DFT results

Calculations on ScBrI2 [C2/m] with BEEF-vdW yield a lowest zone-center optical phonon frequency (negative if imaginary) of -44.61 cm⁻¹. With r2SCAN, we obtain for La4Pt4SbP3 [Imm2] (lattice fixed to that of La4Pt4SbAs3) a lowest zone-center optical phonon frequency (negative if imaginary) of 37.31 cm⁻¹. With PBEsol, we obtain for RbSnGaF6 [P1] (lattice fixed to that of RbSnAlF6) a lowest zone-center optical phonon frequency (negative if imaginary) of 44.73 cm⁻¹, an average ε_∞ of 2.595 and an isotropically averaged refractive index n(λ → ∞) of 1.611. Calculations on AgCuZnSiSe4 [I-4] with HSE06 yield a lowest zone-center optical phonon frequency (negative if imaginary) of 51.19 cm⁻¹. Calculations on CdNi2Ga [P4/mmm] with PBEsol yield a lowest zone-center optical phonon frequency (negative if imaginary) of 110.8 cm⁻¹, a basal-plane ρ_e-ph at 300 K of 8.309 μΩ·cm, a c-axis ρ_e-ph at 300 K of 7.774 μΩ·cm, a λ of 0.270 and an electronic mean free path at T = 300 K of 11.66 nm. Calculations on δ′-Ti2N [I41/amd] with r2SCAN yield a lowest zone-center optical phonon frequency (negative if imaginary) of 217.2 cm⁻¹. Calculations on Cs3AuI2 [I4/mmm] with r2SCAN yield a lowest zone-center optical phonon frequency (negative if imaginary) of 15.23 cm⁻¹. Calculations on TaW3Ru2 [Cmmm] with PBEsol yield a lowest zone-center optical phonon frequency (negative if imaginary) of -26.08 cm⁻¹. With r2SCAN, we obtain for Cd4Zn2Se5Te [P3m1] (at 1 GPa) a lowest zone-center optical phonon frequency (negative if imaginary) of 20.90 cm⁻¹. Calculations on full-Heusler ZrRu2Sn (+0.5% biaxial strain parallel to (001)) with HSE06 yield a lowest zone-center optical phonon frequency (negative if imaginary) of 186.6 cm⁻¹. Calculations on Zr6BSi2 [P-62m] with MACE-MPA-0 (machine-learned potential) yield a lowest zone-center optical phonon frequency (negative if imaginary) of 96.68 cm⁻¹. Calculations on Cs2GeCl5I [I4mm] with N12 yield a lowest zone-center optical phonon frequency (negative if imaginary) of -28.68 cm⁻¹, an average ε_∞ of 2.922 and an isotropically averaged refractive index n(λ → ∞) of 1.709. With PET-OMAD-S (machine-learned potential), we obtain for MgCd5S2Te4 [P3m1] (under an applied pressure of 1.5 GPa) a lowest zone-center optical phonon frequency (negative if imaginary) of 18.71 cm⁻¹. Calculations on MgZnRb2F6 [Fm-3m] with vdW-DF3-opt1 yield a lowest zone-center optical phonon frequency (negative if imaginary) of 110.5 cm⁻¹. With PBEsol, we obtain for ZrS [P-62m] a lowest zone-center optical phonon frequency (negative if imaginary) of 95.26 cm⁻¹. With PBEsol, we obtain for Ag2AsOF5 [Imm2] a lowest zone-center optical phonon frequency (negative if imaginary) of -36.10 cm⁻¹, an average ε_∞ of 2.586 and an isotropically averaged refractive index n(λ → ∞) of 1.608. With r²SCAN+D3(BJ), we obtain for TiSe2 [P63mc] (-0.8% biaxial strain parallel to (0001)) a lowest zone-center optical phonon frequency (negative if imaginary) of 22.56 cm⁻¹. Calculations on KNa2VO4 [I-42m] (under an applied pressure of 7.5 GPa) with HSE06 yield a lowest zone-center optical phonon frequency (negative if imaginary) of 148.8 cm⁻¹. With LDA, we obtain for NaInO2 [I-42d] a lowest zone-center optical phonon frequency (negative if imaginary) of 152.2 cm⁻¹. Calculations on SeS [P1] (+3% biaxial strain parallel to (010)) with rVV10 (remark: doubtful: it relaxed to a cell whose proportions differ from the given one's by over 8%) yield a lowest zone-center optical phonon frequency (negative if imaginary) of 68.74 cm⁻¹. With HSE06, we obtain for β-ZrSi [Cmcm] (-1.2% uniaxial strain along [010]) a lowest zone-center optical phonon frequency (negative if imaginary) of 160.6 cm⁻¹. Calculations on CdBiP [I212121] with PBEsol yield a lowest zone-center optical phonon frequency (negative if imaginary) of 35.77 cm⁻¹. Calculations on LaHg3Al [I4mm] (+1% biaxial strain in the (001) plane, other dimensions held) with r2SCAN yield a lowest zone-center optical phonon frequency (negative if imaginary) of 31.23 cm⁻¹. With r²SCAN+D3(BJ), we obtain for Te2As2S [R-3m] a lowest zone-center optical phonon frequency (negative if imaginary) of 47.25 cm⁻¹.